Relaxed structures from a DFT study of these cases:
- an Al vacancy with added 3 H near the interface of amorphous Al2O3 on amorphous InGaZnO4
- an Al vacancy near the interface of amorphous Al2O3 on amorphous InGaZnO4

They can include metastable forms and reference structures, such as a clean host or a free molecule. Learned potentials proposed many of the starting structures, and made any amorphous part.

A periodic cell (Al51Ga20H3In20O158Zn20, charge +3, net moment 1 μB), relaxed in r2SCAN:
272
Lattice="11 0 0 0 11 0 0 0 25.6374" pbc="T T T"
Ga 8.239 3.725 0.132
O 7.569 9.469 0.216
O 0.267 9.893 0.238
In 2.572 3.969 0.542
O 5.68 7.167 0.61
Zn 3.482 0.554 0.699
Zn 6.818 0.141 0.768
Ga 5.675 5.296 1.108
In 3.583 7.539 1.086
O 1.408 7.722 1.131
In 9.407 9.085 1.07
O 5.8 3.221 1.172
O 8.973 5.209 1.177
O 3.829 5.405 1.332
In 0.004 6.143 1.252
O 9.121 3.004 1.635
O 3.332 9.822 1.609
O 0.266 0.949 1.713
O 3.007 2.201 1.676
Zn 0.081 2.862 1.661
Zn 1.458 9.637 1.845
O 0.943 4.463 2.224
O 5.756 0.293 2.397
O 9.652 7.506 2.532
O 8.754 10.599 2.45
Ga 5.813 2.131 2.59
O 6.399 5.565 2.866
Ga 10.335 0.253 3.126
Zn 8.426 5.846 3.054
O 4.312 7.712 3.091
Ga 2.865 2.035 3.492
O 0.395 9.712 3.497
In 4.249 9.887 3.523
Zn 8.899 2.899 3.602
O 1.064 6.709 3.685
O 7.23 2.064 3.753
O 4.624 2.695 3.912
Zn 5.009 4.716 4.01
Ga 1.356 4.876 4.021
Ga 10.741 7.961 3.986
O 2.892 0.369 4.204
In 7.365 10.919 4.152
O 9.409 4.586 4.279
Zn 2.888 7.124 4.281
In 6.036 7.348 4.316
O 1.638 3.018 4.388
O 10.122 1.481 4.47
O 6.01 9.405 4.501
O 3.227 5.199 4.597
O 7.95 6.905 4.979
O 2.963 8.832 5.144
Zn 1.589 10.169 5.069
O 8.809 10.067 5.435
Ga 5.729 2.453 5.538
O 6.228 4.244 5.529
Zn 0.191 2.959 5.708
O 10.683 8.136 5.778
O 6.618 0.93 5.936
O 0.892 4.94 5.95
In 8.338 5.012 5.99
O 5.067 6.831 6.131
In 9.791 0.557 6.461
In 2.833 4.12 6.456
O 4.171 2.391 6.613
In 8.697 8.264 6.594
Zn 0.319 6.569 6.786
O 0.829 10.764 6.755
O 9.775 2.642 7.024
In 3.903 8.313 6.957
Zn 2.789 0.943 7.099
O 1.56 2.549 7.201
O 4.178 10.414 7.326
Zn 5.719 5.418 7.354
O 9.42 6.334 7.381
O 1.772 7.715 7.627
In 6.369 10.854 7.673
O 7.483 4.441 7.804
O 7.072 8.852 7.784
Ga 0.827 9.316 7.938
O 8.471 0.428 8.109
O 4.071 4.556 8.104
In 8.139 2.569 8.493
O 6.126 1.892 8.625
Ga 4.458 2.715 8.564
O 10.143 9.042 8.683
In 0.308 3.069 8.8
Zn 8.574 5.574 9.026
O 3.373 1.186 9.112
O 4.248 8.336 9.066
O 6.022 6.146 9.226
Ga 3.912 10.225 9.251
O 1.985 9.79 9.367
O 10.965 1.19 9.637
O 9.509 3.859 9.633
Zn 2.274 7.624 9.588
In 6.393 8.173 9.648
O 5.732 10.429 9.848
In 9.401 10.895 9.927
O 1.785 3.87 10.021
Zn 1.692 0.57 10.088
Ga 4.714 5.291 10.189
O 0.529 6.879 10.348
O 8.38 7.087 10.275
Ga 10.055 7.925 10.285
O 4.641 3.421 10.379
O 8.118 1.516 10.542
Zn 6.16 1.338 10.557
O 3.244 6.397 10.729
Ga 3.019 2.994 11.206
O 9.893 9.456 11.344
In 1.304 5.295 11.542
In 9.283 2.849 11.591
O 2.332 1.373 11.694
O 3.508 9.366 11.74
O 5.484 5.889 11.909
Zn 7.5 6.128 11.884
Ga 4.34 7.509 11.862
O 6.013 8.471 11.892
O 5.202 1.277 12.209
Zn 5.146 10.348 12.247
O 0.132 3.349 12.267
O 8.251 4.46 12.426
O 2.892 4.215 12.568
O 10.222 0.847 12.706
Ga 0.973 1.502 12.887
Ga 10.629 9.908 13.019
O 0.759 8.326 13.207
Ga 2.473 9.096 13.247
O 8.15 7.425 13.281
Zn 4.397 5.012 13.399
O 0.449 5.552 13.456
O 3.513 7.381 13.479
Ga 5.83 2.106 13.682
O 7.686 2.054 13.717
Ga 6.674 8.383 13.733
O 1.378 10.718 13.759
Al 0.125 3.926 14.039
O 5.946 3.947 14.034
Al 7.83 3.863 14.024
H 8.79 7.219 14.02
O 6.178 10.121 14.034
O 1.058 2.458 14.388
Al 0.529 6.996 14.404
O 9.543 10.033 14.494
O 9.505 3.448 14.704
In 9.266 1.104 14.775
O 3.078 9.256 15.069
O 10.05 7.327 15.192
O 5.966 7.469 15.241
O 5.215 1.472 15.35
Al 3.543 7.484 15.312
O 4.11 5.709 15.379
O 7.639 5.05 15.452
O 1.878 6.724 15.512
Al 1.845 10.435 15.544
Al 6.04 10.914 15.601
Al 9.887 8.9 15.81
O 3.015 3.41 15.884
Al 5.808 5.667 15.901
O 0.584 4.243 16.029
Al 2.385 5.064 16.036
Al 1.405 2.484 16.123
O 7.694 0.323 16.183
O 2.209 0.932 16.32
O 0.455 9.618 16.357
H 8.025 9.9 16.436
O 10.535 1.819 16.527
Al 4.516 2.743 16.467
Al 9.799 3.518 16.545
O 8.222 8.898 16.491
O 8.661 5.099 16.554
O 5.528 9.681 16.755
O 5.623 4.081 16.881
Al 6.62 8.175 16.898
O 8.04 2.751 17.184
O 3.884 7.646 17.235
O 6.594 6.39 17.403
Al 7.255 4.276 17.501
Al 7.82 1.123 17.772
O 2.381 5.255 17.819
Al 4.199 9.274 17.831
O 2.729 10.121 17.78
O 4.227 1.87 17.955
O 1.488 2.591 18.066
Al 0.979 9.547 18.079
Al 2.585 0.978 18.175
O 10.207 3.519 18.419
Al 2.765 6.858 18.355
O 1.386 7.886 18.542
Al 10.824 1.752 18.551
Al 1.045 4.329 18.582
O 6.424 0.489 18.656
O 9.261 0.763 18.723
O 6.739 8.441 18.724
O 10.236 9.037 18.687
O 0.836 0.199 18.813
O 10.843 5.747 18.761
O 7.645 4.796 19.149
Al 7.113 6.698 19.109
Al 10.781 7.431 19.279
Al 9.432 4.861 19.407
Al 5.054 1.457 19.491
O 4.56 9.305 19.643
Al 9.452 10.274 19.662
O 8.836 6.912 19.762
Al 6.367 9.93 19.79
O 3.316 0.821 19.941
O 3.464 6.705 19.971
O 1.705 4.351 20.344
O 5.919 6.288 20.347
O 0.386 1.929 20.419
O 5.958 2.835 20.414
O 7.966 10.143 20.522
Al 0.917 0.208 20.712
H 8.845 7.077 20.715
Al 4.853 7.728 20.762
O 1.97 9.721 20.836
O 5.602 0.351 20.933
Al 5.977 4.593 20.918
O 0.165 7.354 20.991
Al 3.674 10.355 20.983
O 9.78 4.559 21.064
Al 2.889 5.476 21.09
O 10.388 10.385 21.102
Al 1.229 3.007 21.465
O 6.215 8.711 21.477
O 4.279 4.516 21.664
Al 6.535 1.703 21.768
Al 1.643 8.162 21.801
Al 0.124 5.726 21.931
O 3.616 8.341 21.978
Al 7.58 9.576 22.143
O 8.19 2.282 22.3
O 7.133 4.814 22.313
O 1.885 6.315 22.26
O 0.956 0.452 22.535
O 2.637 2.421 22.459
Al 8.792 4.089 22.469
O 0.53 4.021 22.709
O 3.834 10.92 22.773
Al 10.588 10.212 22.87
Al 4.057 3.312 22.95
O 9.775 6.027 23.034
O 9.041 9.038 22.98
O 7.058 0.082 23.115
O 5.55 2.349 23.126
Al 2.422 0.838 23.307
O 0.729 8.824 23.284
O 5.016 6.469 23.468
Al 4.131 7.934 23.613
Al 6.548 5.773 23.711
Al 8.404 1.294 23.795
Al 9.275 7.467 23.81
Al 5.314 10.841 23.753
O 9.91 0.429 24.175
O 9.29 3.718 24.198
O 7.572 7.143 24.22
O 5.365 9.13 24.231
Al 0.071 3.928 24.376
O 4.009 3.438 24.703
O 2.83 8.061 24.758
O 2.1 0.54 24.971
Al 1.041 8.378 25.025
Al 5.655 2.619 25.052
O 6.639 4.612 25.087
O 7.488 1.947 25.196
Al 6.548 8.221 25.195
O 5.172 0.793 25.258
O 0.484 2.535 25.341
O 0.975 5.129 25.275
O 10.246 7.629 25.286
Al 0.373 0.719 25.485

A periodic cell (Al51Ga20H3In20O158Zn20, charge +3, net moment 1 μB), relaxed in r2SCAN:
272
Lattice="11 0 0 0 11 0 0 0 25.6374" pbc="T T T"
Ga 8.246 3.727 0.13
O 7.571 9.475 0.207
O 0.264 9.896 0.231
In 2.573 3.975 0.548
O 5.686 7.169 0.616
Zn 3.478 0.562 0.699
Zn 6.827 0.145 0.781
Ga 5.676 5.298 1.109
In 3.585 7.546 1.085
O 1.409 7.73 1.131
In 9.408 9.09 1.066
O 5.792 3.223 1.17
O 8.979 5.213 1.175
O 3.83 5.412 1.331
In 0.01 6.146 1.258
O 9.124 3.005 1.631
O 3.33 9.829 1.606
O 0.261 0.946 1.711
O 3.003 2.204 1.678
Zn 0.084 2.859 1.662
Zn 1.456 9.649 1.84
O 0.949 4.46 2.219
O 5.752 0.298 2.399
O 8.745 10.609 2.44
O 9.65 7.511 2.522
Ga 5.809 2.138 2.591
O 6.4 5.563 2.864
Zn 8.427 5.848 3.05
Ga 10.325 0.258 3.127
O 4.317 7.716 3.084
Ga 2.864 2.04 3.496
O 0.388 9.717 3.487
In 4.242 9.891 3.522
Zn 8.902 2.903 3.599
O 7.232 2.073 3.742
O 1.058 6.701 3.666
O 4.622 2.7 3.915
Zn 5.006 4.725 4.011
Ga 1.347 4.871 4.023
Ga 10.744 7.962 3.971
In 7.36 10.93 4.149
O 2.887 0.375 4.21
O 9.422 4.588 4.271
Zn 2.887 7.114 4.256
In 6.041 7.355 4.308
O 1.621 3.014 4.378
O 10.116 1.484 4.474
O 6.004 9.415 4.503
O 3.219 5.193 4.595
O 7.958 6.905 4.956
O 2.941 8.828 5.11
Zn 1.574 10.172 5.066
O 8.812 10.079 5.422
Ga 5.726 2.47 5.546
O 6.229 4.259 5.527
Zn 0.196 2.953 5.712
O 10.688 8.139 5.759
O 6.635 0.956 5.934
O 0.893 4.947 5.953
In 8.357 5.021 5.983
O 5.053 6.822 6.105
In 9.786 0.556 6.471
In 2.834 4.137 6.471
O 4.173 2.415 6.618
In 8.709 8.265 6.568
Zn 0.326 6.584 6.785
O 0.825 10.771 6.754
In 3.897 8.326 6.912
O 9.788 2.639 7.04
Zn 2.796 0.956 7.074
O 1.567 2.559 7.201
Zn 5.724 5.412 7.334
O 4.16 10.43 7.278
O 9.428 6.344 7.375
O 1.765 7.73 7.626
In 6.375 10.863 7.65
O 7.066 8.846 7.713
O 7.506 4.438 7.785
Ga 0.839 9.337 7.952
O 8.474 0.433 8.128
O 4.075 4.558 8.131
In 8.138 2.577 8.507
O 6.126 1.931 8.634
Ga 4.448 2.716 8.59
O 10.15 9.061 8.677
In 0.29 3.053 8.79
Zn 8.563 5.578 9.026
O 4.244 8.342 8.998
O 3.373 1.187 9.094
O 6.045 6.126 9.193
Ga 3.928 10.234 9.211
O 2.003 9.797 9.381
O -0.001 1.177 9.633
Zn 2.333 7.66 9.582
In 6.395 8.173 9.57
O 9.512 3.867 9.656
O 5.749 10.452 9.735
O 1.768 3.869 10.012
In 9.412 10.928 9.96
Zn 1.731 0.584 10.096
Ga 4.729 5.29 10.161
O 8.418 7.075 10.27
Ga 10.057 7.942 10.252
O 4.602 3.421 10.426
O 0.554 6.919 10.364
Zn 6.162 1.285 10.539
O 8.129 1.554 10.551
O 3.272 6.405 10.715
Ga 2.977 3.049 11.243
O 9.921 9.457 11.34
In 1.326 5.336 11.463
In 9.245 2.914 11.637
O 2.348 1.41 11.71
O 6.1 8.395 11.658
O 3.587 9.356 11.761
O 5.487 5.825 11.899
Zn 7.427 6.303 11.921
Ga 4.446 7.505 11.857
O 5.285 1.119 12.215
O 0.115 3.437 12.312
Zn 5.353 10.169 12.292
O 8.401 4.672 12.521
O 2.783 4.29 12.624
O 10.236 0.85 12.683
Ga 0.987 1.446 12.891
Ga 10.648 9.888 13.014
H 10.165 5.659 13.09
O 0.787 8.293 13.202
Ga 2.527 9.055 13.229
Zn 4.402 5.014 13.394
O 8.19 7.427 13.401
O 0.079 5.64 13.46
O 3.567 7.34 13.451
Ga 5.886 2.044 13.637
O 7.755 2.118 13.573
O 1.38 10.681 13.736
O 5.945 3.888 13.966
Al 7.81 3.923 14.015
Al 0.111 3.864 14.108
H 8.879 7.158 14.071
O 6.265 10.072 14.103
O 1.025 2.388 14.393
Ga 7.119 8.492 14.393
O 9.503 10.016 14.443
Al 0.538 7.088 14.49
In 9.242 1.097 14.745
O 9.467 3.451 14.751
O 3.055 9.21 15.067
O 5.27 1.449 15.325
O 10.092 7.375 15.304
Al 3.667 7.462 15.277
O 5.788 7.464 15.347
O 7.602 5.119 15.445
O 4.118 5.641 15.389
O 1.935 6.658 15.41
Al 1.829 10.407 15.531
Al 6.123 10.909 15.667
O 3.024 3.363 15.873
O 0.619 4.253 15.925
Al 9.743 8.958 15.859
Al 2.425 5.029 16.019
Al 5.783 5.676 15.983
Al 1.401 2.465 16.124
O 7.986 8.685 16.119
O 7.747 0.419 16.156
O 2.197 0.909 16.306
O 0.384 9.663 16.333
Al 4.542 2.705 16.429
O 10.534 1.837 16.546
Al 9.727 3.491 16.582
O 8.597 5.106 16.573
O 5.499 9.711 16.819
O 5.631 4.053 16.891
Al 6.555 8.178 16.991
O 3.865 7.638 17.25
O 8.049 2.781 17.265
O 6.547 6.367 17.495
Al 7.229 4.286 17.574
Al 7.851 1.116 17.764
O 2.355 5.258 17.798
Al 4.147 9.277 17.832
O 2.681 10.109 17.764
O 4.237 1.837 17.919
Al 0.929 9.557 18.04
O 1.496 2.594 18.057
Al 2.584 0.97 18.155
O 10.228 3.533 18.422
Al 2.729 6.863 18.351
O 1.346 7.901 18.513
Al 10.831 1.752 18.552
Al 1.05 4.328 18.603
O 10.161 9.029 18.63
O 6.45 0.501 18.66
O 9.274 0.774 18.743
O 0.821 0.192 18.812
O 10.843 5.752 18.776
O 6.83 8.463 18.755
O 7.655 4.804 19.211
Al 7.137 6.708 19.169
Al 10.758 7.44 19.278
Al 9.446 4.856 19.433
Al 5.062 1.462 19.464
O 4.57 9.302 19.629
Al 9.441 10.278 19.663
O 8.854 6.912 19.826
Al 6.377 9.948 19.791
O 3.316 0.83 19.913
O 3.442 6.713 19.964
O 1.712 4.351 20.348
O 0.398 1.928 20.415
O 5.952 2.838 20.408
O 5.908 6.302 20.371
O 7.965 10.19 20.55
Al 0.926 0.201 20.704
H 8.888 7.035 20.786
Al 4.839 7.739 20.761
O 2.002 9.734 20.844
O 5.577 0.353 20.921
Al 5.976 4.596 20.925
O 0.193 7.362 20.979
Al 3.7 10.389 20.973
O 9.799 4.536 21.081
Al 2.89 5.483 21.096
O 10.413 10.344 21.083
Al 1.231 3.006 21.471
O 6.212 8.724 21.469
O 4.278 4.519 21.666
Al 6.522 1.7 21.765
Al 1.66 8.171 21.802
Al 0.14 5.734 21.94
O 3.619 8.322 21.987
Al 7.572 9.58 22.151
O 8.182 2.274 22.299
O 7.137 4.813 22.315
O 1.892 6.318 22.271
O 0.947 0.457 22.529
O 2.642 2.413 22.453
Al 8.785 4.07 22.466
O 0.553 4.029 22.718
O 3.836 10.922 22.775
Al 10.589 10.209 22.862
Al 4.053 3.315 22.953
O 9.778 6.056 23.011
O 9.039 9.047 22.979
O 7.039 0.084 23.116
O 5.549 2.358 23.124
Al 2.417 0.833 23.303
O 0.734 8.828 23.281
O 5.019 6.455 23.487
Al 4.133 7.919 23.62
Al 6.556 5.771 23.717
Al 8.393 1.283 23.795
Al 9.277 7.477 23.811
Al 5.305 10.833 23.768
O 9.904 0.427 24.166
O 9.293 3.736 24.192
O 7.575 7.147 24.219
O 5.364 9.122 24.233
Al 0.075 3.931 24.379
O 4.005 3.437 24.705
O 2.83 8.06 24.758
O 2.096 0.542 24.968
Al 1.041 8.38 25.024
Al 5.653 2.62 25.053
O 6.646 4.612 25.091
O 7.489 1.95 25.195
Al 6.551 8.221 25.198
O 5.171 0.795 25.262
O 0.476 2.534 25.338
O 0.976 5.133 25.278
O 10.249 7.632 25.284
Al 0.368 0.72 25.482

A periodic cell (Al51Ga20H3In20O158Zn20, charge +3, net moment 1 μB), relaxed in r2SCAN:
272
Lattice="11 0 0 0 11 0 0 0 25.6374" pbc="T T T"
O 0.282 9.93 0.246
O 7.588 9.509 0.263
Ga 8.254 3.74 0.375
In 2.553 3.972 0.569
O 5.66 7.164 0.553
Zn 6.951 0.277 0.738
Zn 3.559 0.568 0.712
Ga 5.687 5.314 1.105
O 8.948 5.333 1.065
In 3.577 7.541 1.09
O 1.411 7.737 1.12
In 9.43 9.12 1.103
O 5.929 3.267 1.204
In 10.951 6.156 1.184
O 3.838 5.407 1.356
O 9.074 2.652 1.644
O 3.365 9.831 1.607
O 3.133 2.226 1.674
Zn 10.976 2.893 1.7
O 0.416 0.971 1.783
Zn 1.488 9.666 1.845
O 0.931 4.483 2.184
O 5.834 0.33 2.376
O 9.679 7.533 2.528
O 8.812 10.605 2.536
Ga 5.817 2.152 2.608
O 6.415 5.6 2.871
Zn 8.458 5.819 2.929
O 4.374 7.734 3.08
Ga 10.393 0.309 3.155
Ga 2.89 2.052 3.473
O 0.43 9.727 3.495
In 4.318 9.918 3.499
Zn 8.887 2.864 3.559
O 1.116 6.728 3.678
O 7.164 2.132 3.881
O 4.633 2.745 3.922
Zn 5.011 4.752 3.992
Ga 1.358 4.892 3.984
Ga 10.783 7.968 3.959
O 2.964 0.402 4.221
O 9.399 4.58 4.208
In 7.443 10.969 4.238
O 1.639 3.031 4.331
Zn 2.936 7.144 4.261
In 6.106 7.388 4.305
O 10.111 1.475 4.546
O 6.067 9.451 4.502
O 3.231 5.216 4.591
O 7.997 6.958 5.009
Zn 1.629 10.19 5.022
O 3.013 8.861 5.106
Ga 5.789 2.467 5.523
Zn 0.174 2.904 5.639
O 6.219 4.301 5.558
O 8.831 10.129 5.591
O 10.724 8.133 5.749
O 0.872 4.92 5.912
In 8.387 5.056 5.924
O 6.72 0.993 6.051
O 5.098 6.84 6.105
In 2.83 4.117 6.413
O 4.199 2.42 6.587
In 8.76 8.288 6.638
In 9.828 0.544 6.684
Zn 0.373 6.574 6.734
O 0.902 10.784 6.722
In 3.967 8.356 6.905
Zn 2.821 0.95 6.996
O 1.563 2.548 7.132
O 9.771 2.656 7.062
Zn 5.719 5.398 7.301
O 4.231 10.454 7.281
O 9.473 6.307 7.363
O 1.846 7.697 7.577
O 7.505 4.475 7.743
O 7.064 8.858 7.774
Ga 0.889 9.296 7.842
In 6.438 10.891 7.758
O 4.059 4.564 8.107
O 8.488 0.455 8.372
O 10.174 8.955 8.427
In 8.105 2.606 8.52
Ga 4.403 2.721 8.555
O 6.092 1.974 8.667
In 0.287 3.099 8.704
Zn 8.529 5.607 8.971
O 4.258 8.382 9.012
O 3.326 1.204 9.051
O 6.006 6.106 9.171
Ga 3.92 10.286 9.182
O 2.001 9.798 9.319
O 10.954 1.178 9.451
O 9.524 3.955 9.602
Zn 2.344 7.714 9.557
In 6.358 8.18 9.596
O 5.684 10.524 9.861
Zn 1.661 0.59 9.989
O 1.729 3.898 9.967
Ga 10.017 7.988 10.005
Ga 4.686 5.268 10.154
O 8.389 7.097 10.196
In 9.37 0.273 10.385
O 4.522 3.4 10.429
O 0.546 7.049 10.361
Zn 6.035 1.447 10.608
O 7.991 1.857 10.649
O 3.246 6.414 10.684
Ga 2.865 3.043 11.241
O 9.858 9.437 11.214
In 1.315 5.419 11.392
O 2.174 1.411 11.638
In 9.293 3.2 11.597
O 6.044 8.373 11.694
O 3.481 9.276 11.844
O 5.466 5.83 11.886
Zn 7.429 6.413 11.922
Ga 4.37 7.496 11.893
O 5.132 1.16 12.278
O 0.078 3.934 12.301
Zn 5.244 10.189 12.271
O 10.104 1.182 12.441
O 2.748 4.313 12.593
O 8.23 4.725 12.587
Ga 0.929 1.155 12.924
Ga 9.938 8.895 12.965
O 8.485 7.698 13.163
Ga 2.329 8.972 13.26
Zn 4.341 5.033 13.363
O 0.586 8.079 13.382
H 9.782 5.775 13.49
O 3.432 7.228 13.455
O 7.59 2.088 13.642
Ga 5.751 2.054 13.711
O 1.457 10.617 13.778
Al 7.75 3.853 14.038
O 10.582 5.654 14.031
O 6.298 10.023 14.043
Al 0.062 3.892 14.106
O 5.863 3.938 14.105
Ga 7.184 8.416 14.209
O 0.935 2.34 14.284
O 9.577 10.027 14.367
In 9.216 1.093 14.565
O 9.437 3.31 14.721
Al 0.368 7.002 14.817
O 5.928 7.297 15.145
O 2.934 9.081 15.108
Al 3.51 7.364 15.279
O 5.291 1.357 15.402
O 4.077 5.608 15.418
O 7.623 4.978 15.504
O 1.874 6.532 15.482
Al 1.828 10.402 15.533
Al 6.203 10.817 15.627
O 3.031 3.281 15.835
O 0.626 4.144 15.936
Al 5.775 5.521 15.859
O 10.315 7.574 16.023
O 7.988 8.648 15.993
Al 9.707 9.181 15.956
O 7.851 0.289 16.137
Al 1.382 2.385 16.055
Al 2.432 4.929 16.052
O 2.266 0.886 16.301
O 0.345 9.865 16.407
O 10.595 1.769 16.548
Al 4.524 2.62 16.468
Al 9.774 3.395 16.555
O 8.679 5.053 16.564
O 5.53 9.582 16.743
Al 6.541 8.047 16.762
O 5.622 3.972 16.896
O 8.085 2.69 17.169
O 3.844 7.591 17.215
O 6.478 6.353 17.416
Al 7.262 4.171 17.47
Al 7.882 1.052 17.73
O 2.383 5.202 17.822
Al 4.159 9.229 17.777
O 2.704 10.088 17.794
O 4.231 1.812 17.983
O 1.526 2.551 18.064
Al 0.944 9.559 18.065
Al 2.595 0.948 18.185
O 10.243 3.487 18.405
Al 2.723 6.83 18.352
Al 10.864 1.73 18.538
O 1.331 7.886 18.501
O 6.461 0.459 18.619
Al 1.08 4.271 18.623
O 7.083 8.446 18.621
H 8.044 8.617 18.571
O 9.291 0.786 18.746
O 10.103 9.037 18.669
O 0.822 0.167 18.849
O 10.884 5.708 18.78
O 7.689 4.729 19.09
Al 7.129 6.506 19.073
Al 10.742 7.407 19.237
Al 9.471 4.808 19.388
Al 5.065 1.439 19.513
O 4.686 9.196 19.533
O 8.826 6.853 19.713
Al 9.505 10.347 19.721
Al 6.373 9.982 19.826
O 3.289 0.766 19.962
O 3.442 6.707 19.973
O 5.914 6.229 20.297
O 0.422 1.933 20.422
O 1.729 4.33 20.363
O 5.965 2.793 20.456
O 7.992 10.172 20.519
Al 0.986 0.215 20.729
H 8.827 7.067 20.657
Al 4.882 7.687 20.774
O 1.986 9.688 20.816
O 5.562 0.302 20.885
Al 5.939 4.543 20.987
O 0.099 7.367 20.974
Al 3.703 10.306 21.026
O 9.785 4.589 21.06
Al 2.876 5.485 21.104
O 10.441 10.4 21.14
O 6.295 8.674 21.382
Al 1.248 2.997 21.496
O 4.254 4.519 21.684
Al 1.59 8.183 21.791
Al 6.579 1.631 21.861
Al 0.096 5.738 21.931
O 3.684 8.417 21.947
O 1.857 6.361 22.234
Al 7.582 9.609 22.161
O 8.224 2.343 22.292
O 7.133 4.862 22.319
O 1.013 0.467 22.538
O 2.649 2.444 22.503
Al 8.798 4.177 22.485
O 0.529 4.038 22.71
O 3.861 10.939 22.793
Al 10.602 10.273 22.918
O 6.951 0.094 23.004
Al 4.064 3.334 22.998
O 9.05 9.08 23.003
O 5.572 2.413 23.131
O 9.727 5.98 23.071
Al 2.462 0.853 23.338
O 5.022 6.511 23.344
O 0.735 8.857 23.28
Al 4.153 7.976 23.604
Al 6.533 5.811 23.732
Al 9.263 7.484 23.82
Al 5.334 10.862 23.792
Al 8.722 1.744 23.911
O 10.005 0.549 24.205
O 9.325 3.554 24.208
O 7.557 7.192 24.21
O 5.388 9.146 24.242
Al 0.11 3.934 24.392
O 4.035 3.482 24.742
O 2.841 8.077 24.737
O 2.15 0.552 24.999
Al 5.718 2.687 25.049
Al 1.051 8.406 25.026
O 6.637 4.617 25.067
O 7.505 1.98 25.193
O 0.992 5.178 25.233
Al 6.573 8.27 25.231
O 5.207 0.849 25.262
O 10.267 7.681 25.257
O 0.58 2.584 25.394
Al 0.453 0.759 25.558
